DFT (r2SCAN) gives an H atom (no metal; nearest O at 2.62 and 2.70 Å; H at 0.746 Å) at an O vacancy holding two H (charge +1; as H2; the missing O was bonded to 3 Ga; nearest metals Ga at 1.7 Å, Ga at 2.6 Å, Ga at 2.8 Å, Ga at 2.9 Å and Ga at 3.4 Å) in amorphous gallium-zinc oxide (5:1 Ga:Zn) (remark: a learned potential made the glass; this form is never the stable one in HSE06) a s-orbital spin population in the atom's PAW sphere of 0.003 electrons.
DFT (r2SCAN) predicts that an In atom (neighbours O at 2.07, 2.13, 2.17, 2.19 and 2.22 Å; nearest metal Zn at 3.06 Å; 4.19 Å from the defect) at an O vacancy (charge +1; the missing O was bonded to 1 In and 3 Zn; nearest metals Zn at 2.0 Å, In at 2.1 Å, Zn at 2.2 Å, Zn at 2.5 Å and Zn at 3.4 Å) in amorphous form of InGaZnO4 (remark: a learned potential made the glass; it may ionize in a larger cell; this form is never the stable one in HSE06) has a s-orbital spin population in the atom's PAW sphere of 0.004 electrons, a p component of the local spin magnetization in the PAW sphere of 0.000 electrons and a d contribution to the atomic spin moment inside the PAW sphere of 0.000 electrons.
LAK on r2SCAN geometries gives a Ga atom (neighbours O at 1.81, 1.86 and 1.87 Å; nearest metal Ga at 2.88 Å; 1.53 Å from the defect) with the most spin in its sphere at an O vacancy (charge +1; the missing O was bonded to 2 Ga and 1 Zn; nearest metals Ga at 1.5 Å, Ga at 1.8 Å, Zn at 2.0 Å, In at 3.2 Å and Zn at 3.2 Å) in amorphous phase of In-Ga-Zn-O with 1:1:2 cation stoichiometry (remark: a learned potential made the glass; the structure isn't a minimum in HSE06; this form is never the stable one in HSE06) a s-orbital spin population in the atom's PAW sphere of 0.064 electrons, a p component of the local spin magnetization in the PAW sphere of 0.102 electrons and a d contribution to the atomic spin moment inside the PAW sphere of 0.009 electrons.
HSE06 on r2SCAN geometries gives an O atom (neighbours Ga at 1.85 Å (which has 3 O), Ga at 1.93 Å (5 O), Ga at 2.04 Å (6 O); 3.45 Å from the defect) at interstitial H (charge 0; as a hydroxyl; nearest metals Ga at 2.1 Å, Ga at 2.4 Å, In at 2.7 Å, Ga at 2.7 Å and Ga at 3.3 Å) in amorphous indium-gallium oxide (1:5 In:Ga) (remark: a learned potential made the glass; this form is never the stable one in HSE06) a s-orbital spin population in the atom's PAW sphere of 0.006 electrons and a p component of the local spin magnetization in the PAW sphere of 0.056 electrons.
LAK on r2SCAN geometries predicts that an O atom (neighbours Ga at 1.86 Å (which has 4 O), Ga at 1.88 Å (3 O), In at 2.27 Å (6 O); 3.26 Å from the defect) at an O vacancy (charge +1; the missing O was bonded to 2 Ga and 1 Zn; nearest metals Ga at 1.8 Å, Zn at 2.1 Å, Ga at 2.2 Å, Zn at 2.8 Å and Ga at 3.2 Å) in amorphous In-Ga-Zn oxide (In:Ga:Zn = 2:3:1) (remark: a learned potential made the glass; it may ionize in a larger cell; this form is never the stable one in HSE06) has a s-orbital spin population in the atom's PAW sphere of 0.007 electrons and a p component of the local spin magnetization in the PAW sphere of 0.052 electrons.
HSE06 on r2SCAN geometries predicts that an O atom (neighbours Ga at 1.83 Å (which has 4 O), In at 2.09 Å (4 O), In at 2.12 Å (5 O); 2.57 Å from the defect) at an O vacancy holding one H (charge 0; as H on metal; the missing O was bonded to 3 In; nearest metals In at 2.0 Å, In at 2.3 Å, In at 2.5 Å, In at 3.0 Å and In at 3.5 Å) in amorphous In-Ga-Zn oxide (In:Ga:Zn = 3:2:1) (remark: a learned potential made the glass; it may ionize in a larger cell; this form is never the stable one in HSE06) has a s-orbital spin population in the atom's PAW sphere of 0.005 electrons and a p component of the local spin magnetization in the PAW sphere of 0.033 electrons.
DFT (r2SCAN) predicts that a Ga atom (neighbours O at 1.93, 1.94, 1.98, 2.03 and 2.12 Å; nearest metal Ga at 2.99 Å; 4.5 Å from the defect) at an O vacancy (charge +1; the missing O was bonded to 3 Ga; nearest metals Ga at 1.7 Å, Ga at 1.9 Å, Ga at 2.1 Å, Ga at 3.0 Å and Ga at 3.5 Å) in amorphous form of Ga2O3 (remark: a learned potential made the glass; this form is never the stable one in HSE06) has a s-orbital spin population in the atom's PAW sphere of 0.005 electrons, a p component of the local spin magnetization in the PAW sphere of 0.006 electrons and a d contribution to the atomic spin moment inside the PAW sphere of 0.001 electrons.
DFT (r2SCAN) predicts that an O atom (neighbours In at 2.04 Å (which has 3 O), In at 2.07 Å (5 O), In at 2.10 Å (6 O); 2.98 Å from the defect) at an O vacancy holding one H (charge 0; as H on metal; the missing O was bonded to 1 In and 2 Ga; nearest metals In at 1.6 Å, Ga at 2.0 Å, Ga at 2.7 Å, Ga at 3.5 Å and In at 3.7 Å) in amorphous indium-gallium oxide (1:1 In:Ga) (remark: a learned potential made the glass; this form is never the stable one in HSE06) has a s-orbital spin population in the atom's PAW sphere of 0.004 electrons and a p component of the local spin magnetization in the PAW sphere of 0.063 electrons.